DFT results

amorphous InGaZnO4 of low density (5.53 g/cm³), O atom (bonded to 2 In, 1 Ga and 1 Zn; 3.53 Å from the defect) at an O vacancy (charge +2; the missing O was bonded to 2 In and 2 Zn; nearest metals In at 2.0 Å, Zn at 2.5 Å, In at 2.6 Å, Zn at 3.1 Å and Zn at 3.3 Å)
functional: r2SCAN meta-GGA
remark: such values missed their lab check; a learned potential made the glass; includes a lasting rearrangement of the glass
quadrupole coupling C_Q of ¹⁷O: -1.60 MHz
field-gradient asymmetry η: 0.89

amorphous In-Ga oxide (In:Ga = 3:1), O atom (bonded to 2 In and 1 Ga; to 3 In and 1 Ga without the defect; 2.95 Å from the defect) at an O vacancy (charge +2; the missing O was bonded to 2 In and 1 Ga; nearest metals In at 2.4 Å, In at 2.5 Å, Ga at 3.0 Å, In at 3.2 Å and Ga at 3.4 Å)
functional: HSE06 on r2SCAN geometries
remark: such values missed their lab check; a learned potential made the glass
quadrupole coupling C_Q of ¹⁷O: 4.23 MHz

amorphous In-Ga mixed oxide with a molar In-to-Ga ratio of 1:1, O atom (bonded to 2 In and 1 Ga at 1.94 to 2.03 Å), non-defective cell, melt-quench realization 3
functional: r2SCAN with semicore states
remark: such values missed their lab check; a learned potential made the glass
quadrupole coupling C_Q of ¹⁷O: 5.63 MHz

amorphous In2O3 (a-In2O3), O atom (bonded to 4 In; 3.39 Å from the defect) at interstitial H (charge -1; as H on metal; nearest metals In at 1.8 Å, In at 2.0 Å, In at 2.2 Å, In at 3.0 Å and In at 3.4 Å)
functional: LAK on r2SCAN geometries
remark: such values missed their lab check; a learned potential made the glass; usually not the lowest form at this charge; includes a lasting rearrangement of the glass; the sign means little, as η is near 1
quadrupole coupling C_Q of ¹⁷O: 2.01 MHz

amorphous In-Ga-Zn-O (In:Ga:Zn = 4:2:3), O atom (bonded to 2 In and 1 Ga at 1.88 to 2.11 Å), non-defective cell, melt-quench realization 1
functional: HSE06 on r2SCAN geometries
remark: such values missed their lab check; a learned potential made the glass
quadrupole coupling C_Q of ¹⁷O: 4.53 MHz

amorphous Ga-Zn oxide (Ga:Zn = 1:5), O atom (bonded to 4 Zn; 3.87 Å from the defect) at an O vacancy holding two H (charge +2; as one H on metal and a hydroxyl; the missing O was bonded to 2 Ga and 1 Zn; nearest metals Ga at 1.4 Å, Zn at 1.9 Å, Ga at 2.3 Å, Zn at 3.6 Å and Zn at 3.6 Å)
functional: LAK on r2SCAN geometries
remark: such values missed their lab check; a learned potential made the glass; includes a lasting rearrangement of the glass
quadrupole coupling C_Q of ¹⁷O: 3.13 MHz

amorphous In-Ga-Zn-O (In:Ga:Zn = 2:1:2), O atom (bonded to 1 In, 1 Ga and 2 Zn; 3.20 Å from the defect) at interstitial H (charge +1; as a hydroxyl; nearest metals Zn at 2.5 Å, Zn at 2.6 Å, In at 2.8 Å, Zn at 2.9 Å and Zn at 3.0 Å)
functional: r2SCAN meta-GGA
remark: such values missed their lab check; a learned potential made the glass
quadrupole coupling C_Q of ¹⁷O: 1.46 MHz
field-gradient asymmetry η: 0.68

amorphous In-Ga-Zn-O (In:Ga:Zn = 2:1:1), O atom (bonded to 1 In and 2 Zn at 1.92 to 2.05 Å), non-defective cell, melt-quench realization 5
functional: r2SCAN meta-GGA
remark: such values missed their lab check; a learned potential made the glass; the sign means little, as η is near 1
quadrupole coupling C_Q of ¹⁷O: 4.75 MHz
field-gradient asymmetry η: 0.90

amorphous In-Ga-Zn oxide (In:Ga:Zn = 5:1:6), O atom (bonded to 1 In, 1 Ga and 2 Zn; 3.54 Å from the defect) at an O vacancy holding one H (charge -1; as H on metal; the missing O was bonded to 2 In and 2 Zn; nearest metals Zn at 1.9 Å, In at 2.1 Å, In at 2.1 Å, Zn at 2.5 Å and In at 3.2 Å)
functional: r2SCAN meta-GGA
remark: such values missed their lab check; a learned potential made the glass; it may ionize in a larger cell; metals trap two of the electrons, and in HSE06 such forms are almost never as stable as charge +1
quadrupole coupling C_Q of ¹⁷O: 2.46 MHz
field-gradient asymmetry η: 0.78

amorphous In-Ga-Zn-O (In:Ga:Zn = 1:3:2), O atom (bonded to 1 In and 2 Zn; 4.00 Å from the defect) at interstitial H (charge +1; as a hydroxyl; nearest metals Ga at 2.5 Å, In at 2.6 Å, Zn at 2.7 Å, Ga at 2.9 Å and Ga at 3.3 Å)
functional: HSE06 on r2SCAN geometries
remark: such values missed their lab check; a learned potential made the glass
quadrupole coupling C_Q of ¹⁷O: 4.67 MHz

amorphous Ga-Zn mixed oxide with a molar Ga-to-Zn ratio of 2:1, O atom (bonded to 2 Ga and 1 Zn; 3.88 Å from the defect) at interstitial H (charge +1; as a hydroxyl; nearest metals Zn at 2.2 Å, Zn at 2.4 Å, Zn at 2.5 Å, Ga at 2.7 Å and Zn at 2.9 Å)
functional: LAK on r2SCAN geometries
remark: such values missed their lab check; a learned potential made the glass
quadrupole coupling C_Q of ¹⁷O: 4.03 MHz

amorphous In-Ga mixed oxide with a molar In-to-Ga ratio of 1:5, O atom (bonded to 3 Ga at 1.85 to 1.92 Å), non-defective cell, melt-quench realization 1
functional: r2SCAN meta-GGA
remark: such values missed their lab check; a learned potential made the glass
quadrupole coupling C_Q of ¹⁷O: 4.64 MHz
field-gradient asymmetry η: 0.17

amorphous In-Ga-Zn-O (In:Ga:Zn = 5:1:3), O atom (bonded to 2 In and 2 Zn; 3.08 Å from the defect) at an O vacancy holding one H (charge +1; as H on metal; the missing O was bonded to 2 In, 1 Ga and 1 Zn; nearest metals In at 2.0 Å, In at 2.2 Å, Zn at 2.5 Å, Ga at 2.8 Å and Zn at 3.6 Å)
functional: HSE06 on r2SCAN geometries
remark: such values missed their lab check; a learned potential made the glass; the structure isn't a minimum in HSE06
quadrupole coupling C_Q of ¹⁷O: -2.04 MHz

amorphous In-Ga-Zn oxide (In:Ga:Zn = 2:2:1), O atom (bonded to 2 In and 1 Ga; to 2 In and 2 Ga without the defect; 3.89 Å from the defect) at interstitial H (charge +1; as a hydroxyl; nearest metals Zn at 2.4 Å, In at 2.6 Å, In at 2.7 Å, Zn at 2.8 Å and Ga at 2.9 Å)
functional: LAK on r2SCAN geometries
remark: such values missed their lab check; a learned potential made the glass
quadrupole coupling C_Q of ¹⁷O: 3.44 MHz

amorphous Ga2O3 (a-Ga2O3), O atom (bonded to 3 Ga at 1.87 to 2.06 Å), non-defective cell, melt-quench realization 1
functional: LAK on r2SCAN geometries
remark: such values missed their lab check; a learned potential made the glass
quadrupole coupling C_Q of ¹⁷O: -4.05 MHz